DFT results

Q: What does B3LYP-D4/C-PCM give for the intermediate in the aqueous cleavage of the Si-O bond of Si(OH)F2-OSiH3 (a cluster model of SiO2) by acetic acid (3 further explicit waters, etchant at 1 mol/L, associative path; at this point: adduct)?
A: The silicon–oxygen separation along the bond to the leaving group is 1.666 Å.

Task: estimate the HSE06 (relaxed in HSE06) + transition-state theory with r2SCAN prefactors result for hydrogen interstitial (H_i) in a-In-Ga-Zn-O with In:Ga:Zn = 2:3:1 (174-atom sample no. 6) (remark: a learned potential made the glass; the activation energy is too high, to judge by measurements).
Answer: log10(D [cm²/s]) (q = +1, T = 100 °C) -21.2, log10(D [cm²/s]) (q = +1, T = 200 °C) -17.3, log10(D [cm²/s]) (q = +1, T = 300 °C) -14.6 and log10(D [cm²/s]) (q = +1, T = 400 °C) -12.8

Q: What does r2SCAN+rVV10 give for Ba-substituted perovskite SrTiO3 (3 Ba on Sr sites per 4 formula units) (lowest arrangement found, (111) film at +2% biaxial strain, space group Pm) (remark: not checked against measurements; for one orientation of the dopants)?
A: The energy of the strained cell relative to the stress-free cell is 45.7 meV per formula unit and the mean in-plane stress (positive for tension) is 5.6 GPa.

Task: estimate the r2SCAN+rVV10 result for intact Zn–O bond near the amorphous SiO2/amorphous InGaZnO4 interface (0.6 Å into the amorphous SiO2 from interface 1, total charge 0, reaction: Zn-O + HF → Zn-F + H-O) (remark: one path at one site in one model; not checked against measurements).
Answer: activation energy of the forward reaction 1.12 eV, reverse energy barrier 0.09 eV and total-energy change from initial to final state 1.02 eV

Task: estimate the DD-r2SCAN + one-dimensional multiphonon theory with HSE06 coupling result for a defect pair of an interstitial hydrogen atom and an interstitial nitrogen atom in monoclinic hafnium oxide (net spin 0 μB at charge +2 and 1 μB at charge +1, in a metastable form at charge +2) (remark: a lower electronic state was found; one charge is never the lowest (negative U); one vibration describes it poorly; from an extrapolated curve; other routes probably dominate; such values missed their lab check badly, and real capture can be far faster).
Answer: electron capture cross section by direct multiphonon emission at room temperature for the defect in charge state +2 2.2e-15 cm²

Q: What does LDA give for Y-doped monoclinic Hf0.5Zr0.5O2 (P21/c) with Y on 6.25% of cation sites and charge-compensating vacancies on 1.56% of O sites (clamped to the polar phase's (001) plane at -2% biaxial strain, in its own lowest orientation, one quasi-random Hf15Zr15Y2O63 cell) (remark: not checked against measurements)?
A: The direction-averaged clamped-strain static permittivity is 17.3, the zero-frequency out-of-plane permittivity, strain-clamped, with the long axis along the film normal and an in-plane twofold axis is 15.0, the orientationally averaged ε∞ is 5.08, the smallest principal component of the clamped static dielectric tensor is 14.8, the middle principal static relative permittivity at fixed strain is 18.0 and the highest principal static k value at fixed strain is 19.0.

Q: What does HSE06 give for Al on Zn's site next to a vacancy of Zn in wurtzite ZnO [P63mc] (charge 0, spin 1/2, about C1 symmetry, nucleus: Zn with 4 O at 1.97 to 1.98 Å, 4.81 Å from the atom with the most spin)?
A: The CQ(⁶⁷Zn) is 2.69 MHz, the EFG asymmetry parameter η is 0.23, the Voronoi spin population of the atom is 0.001 electrons, the p-orbital spin population in the atom's PAW sphere is 0.001 electrons and the atomic d spin population ρd (PAW sphere) is 0.001 electrons.

Q: What does r2SCAN give for polar orthorhombic (Pca21) ZrO2 with Ca on 3.12% of the cation sites and compensating vacancies on 1.56% of the O sites ((001) film at +2% biaxial strain, one quasi-random Zr31CaO63 cell) (remark: not checked against measurements)?
A: The direction-averaged clamped-strain static permittivity is 28.7, the clamped out-of-plane dielectric constant of the film (static) is 31.0, the orientationally averaged ε∞ is 4.95, the clamped static relative permittivity along a (long axis) is 22.7, the ε22(0), electronic plus ionic, at fixed strain is 32.4 and the static dielectric constant parallel to the polarization axis c at constant strain is 31.0.

Task: estimate the r2SCAN on HSE06 geometries result for a defect pair of magnesium incorporated on the silicon sublattice and a carbon vacancy in 4H-silicon carbide [P63mc, hexagonal] (4H polytype, charge -1, spin 1/2, on the hexagonal site of C and the quasi-cubic site of Si, about Cs symmetry, nucleus: Si with 3 C at 1.87 to 1.91 Å, 3.2 Å from the atom with the most spin, mean of 2 alike) (remark: the isotropic part lacks core polarization).
Answer: ²⁹Si isotropic hyperfine coupling constant -75.7 MHz and ²⁹Si anisotropic HFCC A_aniso (A∥ = A_iso + 2A_aniso) -10.1 MHz

Q: What does LAK on r2SCAN geometries give for an O atom (neighbours Zn at 1.96 Å (which has 4 O), Zn at 2.04 Å (4 O), Zn at 2.06 Å (4 O), In at 2.11 Å (4 O); 3.11 Å from the defect) at an O vacancy (charge +1; the missing O was bonded to 2 In and 2 Zn; nearest metals Zn at 2.0 Å, In at 2.3 Å, Zn at 2.5 Å, In at 2.9 Å and Zn at 3.3 Å) in amorphous In-Zn mixed oxide with a molar In-to-Zn ratio of 1:5 (remark: not checked against measurements; a learned potential made the glass; it may ionize in a larger cell; this form is never the stable one in HSE06)?
A: The contact hyperfine parameter for O-17 is -65.6 MHz, the smallest-magnitude ¹⁷O A-tensor principal component is -56.3 MHz, the principal ¹⁷O hyperfine coupling constant of intermediate magnitude is -56.5 MHz and the principal ¹⁷O HFCC (largest in magnitude) is -84.0 MHz.

Q: What does rev-vdW-DF2//r2SCAN+rVV10 give for an inhibitor layer of butanal (bound by butanal + H* → C4H9O*) on β-Si3N4(0001) with 6.0 OH/nm² and 6.0 NH/nm² (1.50 nm² cell) (remark: r2SCAN+rVV10 missed its lab check on layers' densities and losses; the slab has a lower form; this layer may not form)?
A: The reaction energy per added molecule from 4 to 4.7 per nm² is -0.46 eV, the reaction energy per added molecule from 4.7 to 5.3 per nm² is -0.56 eV, the reaction energy per added molecule from 5.3 to 6 per nm² is -0.29 eV and the reaction energy per added molecule from 6 to 6.7 per nm² is 4.35 eV.

Q: What does HSE06 on r2SCAN geometries give for an In atom (neighbours O at 2.11, 2.12, 2.17, 2.24 and 2.31 Å; nearest metal In at 3.27 Å; 2.46 Å from the defect) at an O vacancy (charge +1; the missing O was bonded to 2 In and 2 Zn; nearest metals Zn at 1.9 Å, In at 2.0 Å, In at 2.5 Å, Zn at 3.0 Å and Ga at 3.4 Å) in amorphous In-Ga-Zn oxide (In:Ga:Zn = 1:1:2) (remark: not checked against measurements; a learned potential made the glass; this method's Ga and In couplings were 30 to 70% too small in two measured radicals; the isotropic part lacks core polarization; this form is never the stable one in HSE06)?
A: The isotropic hyperfine interaction with the indium-115 nucleus is 133 MHz, the smallest-magnitude principal value of the ¹¹⁵In hyperfine tensor is 124 MHz, the ¹¹⁵In hyperfine coupling tensor principal component (intermediate in magnitude) is 125 MHz and the largest-magnitude principal value of the ¹¹⁵In hyperfine tensor is 149 MHz.

Q: What does PBE0-D3(BJ)//ωB97X-D3(BJ) give for the gas-phase dissociation Ge(O)H2 → Ge(O)H + H (remark: not checked against measurements)?
A: The bond dissociation energy at 0 K is 2.77 eV.

Q: What does transition-state theory with Eckart tunneling on ωB97M-V//ωB97X-D3(BJ) give for the gas-phase reaction MoO2Br2 + cyclo[NHSiH2NHSiH2] → MoO2(cyclo[NSiH2NHSiH2])Br + HBr (second reactant: a molecular model of a silazane ring of two Si; surface modeled: silicon nitride) (remark: not checked against measurements; a structure keeps a stray imaginary mode)?
A: The log₁₀ of the rate coefficient in cm³ molecule⁻¹ s⁻¹ at 100 °C in the high-pressure limit is -22.2, the log₁₀ of the rate coefficient in cm³ molecule⁻¹ s⁻¹ at 200 °C in the high-pressure limit is -20.7, the log₁₀ of the rate coefficient in cm³ molecule⁻¹ s⁻¹ at 300 °C in the high-pressure limit is -19.7 and the log₁₀ of the rate coefficient in cm³ molecule⁻¹ s⁻¹ at 400 °C in the high-pressure limit is -19.0.

Task: estimate the r2SCAN+rVV10 result for a 2-atom Mo cluster on bare C54-TiSi2(001) (remark: the thin slab distorts; the surface is metastable, as it has a lower form; this method missed its lab check; reactions weren't searched for, so a lower one may exist).
Answer: relative energy of the surface-bond-cleaving geometry versus the lowest-lying intact geometry -2.80 eV

Q: What does transition-state theory on optB88-vdW//r2SCAN+rVV10 give for trimethylaluminium adsorbed on bare Mo(110) surface (1.12 nm² cell) (remark: not checked against measurements; a lower, reacted state exists)?
A: The Arrhenius activation energy for molecular desorption (250 °C) is 1.74 eV, the log10 of the first-order rate constant for molecular desorption in s⁻¹ at 150 °C is -1.2, the log10 of the first-order rate constant for molecular desorption in s⁻¹ at 250 °C is 2.8, the log10 of the first-order rate constant for molecular desorption in s⁻¹ at 350 °C is 5.5 and the log10 of the first-order rate constant for molecular desorption in s⁻¹ at 450 °C is 7.4.

Q: What does r2SCAN give for Sc at the (11-21)[1-100] symmetric tilt grain boundary in hcp Ru (substituting for Ru 1.9 Å from the boundary plane, one solute atom per 0.84 nm²) (remark: this method missed its lab check)?
A: The dopant or impurity segregation energy, bulk Ru substitutional site as zero (negative if trapped) is -0.37 eV.

Q: What does r2SCAN on r2SCAN+rVV10 geometries give for a C atom (bonded to 3 H and C; C-C 1.53 Å; one of 2 alike) of intact adsorbed AlEt3 on bare Si(100), with buckled dimers (p(2×2)) (coverage 0.85 per nm²) (remark: at best metastable, as a reacted form is lower)?
A: The atoms-in-molecules (AIM) charge on C in the ground state is 0.05 e, the atoms-in-molecules (AIM) charge on C with the core vacancy present and its charge counted is -1.11 e, the Bader electron gain ΔN of the adsorbate in response to core ionization (overestimates the transferred charge) is 0.12 and the CLS_max − CLS_min for C 1s over like atoms (initial state) is 0.27 eV.

Task: estimate the RPBE result for diffusion of the Si self-interstitial along the coincidence interface of tetragonal WSi2(110) with N-terminated TiN(111) (matched at 4:9 surface cells, rotated by 0.2°, TiN strained by 1.2% and 0.4%) (remark: the same calculation in r2SCAN missed its lab check; an idealized interface).
Answer: migration barrier Em, [-111] direction 1.13 eV, in-plane diffusion barrier ⊥ [-111] 1.13 eV, minimum migration barrier over directions, relative to the bulk value 0.73 eV and migration barrier in the easiest direction minus the bulk's, plus the segregation energy -5.24 eV

Task: estimate the ωB97M-V//ωB97X-D3(BJ) result for the gas-phase dissociative ionization e⁻ + NHCl2 → NCl2 + H⁺ + 2 e⁻ (remark: not checked against measurements).
Answer: thermochemical threshold Eth(0 K) 16.83 eV

Q: What does rev-vdW-DF2//r2SCAN+rVV10 give for the reaction MoCl4* → MoCl3* + Cl* (further dissociation; following MoCl5 → MoCl4* + Cl*; the grafted Mo is bonded to four W of the surface) on bare W(110) (1.13 nm² cell) (remark: not checked against measurements; a structure isn't fully relaxed)?
A: The barrier for the reverse reaction is 0.02 eV.

Q: What does PBE0-D3(BJ)/SMD//B3LYP-D4 give for the aqueous cleavage of the Si-O bond of SiF3-OSiH3 (a cluster model of SiO2) by HO2⁻ (keeping its O-O bond) (3 further explicit waters, etchant at 1 mol/L, associative path) (remark: this method missed its lab check; in ωB97M-V/SMD it lies below a neighboring minimum, so is no barrier from that side)?
A: The Gibbs energy at 25 °C of the fifth transition state, in which the silicon–oxygen bond breaks, measured from the separate reactants is -17.6 kJ mol⁻¹.

Task: estimate the PBEsol ΔSCF on r2SCAN+rVV10 geometries result for a C atom (in a molecule with no bond to the surface; bonded to 3 H and C; 3.3 Å above the adsorbate-free surface's top heavy atom) of intact adsorbed acetylacetone (enol) on α-cristobalite SiO2(101) with OSiMe3 and OH coverages of 2.4 and 2.4 nm⁻² (coverage 0.61 per nm²) (remark: not checked against measurements; one of several forms of this termination; at best metastable, as a reacted form is lower).
Answer: carbon 1s core-electron binding energy shift (ΔCEBE) relative to the C site bonded to 3 H and one C in gaseous H(acac), 1.49 Å from its non-hydrogen neighbor -0.17 eV

Q: What does r2SCAN give for zb-GaN:Yb with Yb on 33.3% of cation sites (stress-free, one quasi-random Ga32Yb16N48 cell) (remark: not checked against measurements)?
A: The unit-cell dimension a is 4.715 Å.